Computed values

PET-OMAD-S+D3(BJ) (machine-learned potential) gives alpha-zinc phosphide (ε$_{biax}$ = +2% in the (100) plane, all other strains zero) an energy relative to the unstrained cell of 7.943 meV/atom and a mean in-plane stress, positive in tension of 3.531 GPa. PBE+D3(BJ) gives ordered Sb$_2$Se$_{1.5}$Te$_{1.5}$ (No. 2) ((001) biaxial strain, ε = +1%) (remark: doubtful: it relaxed to a cell whose proportions differ from the given one's by over 8%) an energy relative to the unstrained cell of 1.302 meV/atom and a mean in-plane stress, positive in tension of 0.734 GPa. DFT (PBEsol) gives alpha-titanium monoxide (No. 12) ((001) biaxial strain, ε = +1%) an energy relative to the unstrained cell of 2.723 meV/atom and a mean in-plane stress, positive in tension of 4.064 GPa. PET-MAD-S 1.6 (machine-learned potential) predicts that ordered KCl$_{0.75}$Br$_{0.25}$ (No. 166) ((0001) biaxial strain, ε = +3%) has an energy relative to the unstrained cell of 4.676 meV/atom and a mean in-plane stress, positive in tension of 0.719 GPa. GFN1-xTB (tight binding) gives InAlPAs (No. 160) ((11$\bar{2}$0) biaxial strain, ε = +1.6%) an energy relative to the unstrained cell of 3.462 meV/atom and a mean in-plane stress, positive in tension of 1.560 GPa. PBE+D3(BJ) predicts that ordered Hf$_{0.5}$Zr$_{0.5}$S$_2$ (No. 10) ([010], [100] shear strain component = +6.75%) has an energy relative to the unstrained cell of 3.834 meV/atom and a shear stress of 0.820 GPa. PET-OMat-S+D3(BJ) (machine-learned potential) gives wurtzite InAs (P63mc) (-3% biaxial strain in the (0001) plane) an energy relative to the unstrained cell of 18.93 meV/atom and a mean in-plane stress, positive in tension of -3.697 GPa. MACE-MPA-0 (machine-learned potential) gives NiCo$_4$Si$_{10}$ (No. 71) ((001) biaxial strain, ε = -0.8%) an energy relative to the unstrained cell of 1.802 meV/atom and a mean in-plane stress, positive in tension of -2.829 GPa. DFT (r2SCAN) gives Si5GeN8 (Cc) (+1% biaxial strain in the (001) plane) an energy relative to the unstrained cell of 2.991 meV/atom and a mean in-plane stress, positive in tension of 4.797 GPa. revPBE+D3 predicts that Ga$_7$P$_5$As$_2$ (No. 160) ((10$\bar{1}$0) biaxial strain, ε = +1.5%) has an energy relative to the unstrained cell of 4.787 meV/atom and a mean in-plane stress, positive in tension of 2.272 GPa. GFN1-xTB (tight binding) predicts that wurtzite gallium(III) arsenide (No. 186) ([11$\bar{2}$0], [1$\bar{1}$00] shear strain component = +2.25%) has an energy relative to the unstrained cell of 1.135 meV/atom and a shear stress of 0.680 GPa. PET-OMAD-S (machine-learned potential) gives ordered Si$_{0.5}$Ge$_{2.5}$N$_4$ (No. 82) ((001) biaxial strain, ε = +2%) an energy relative to the unstrained cell of 6.846 meV/atom and a mean in-plane stress, positive in tension of 5.024 GPa.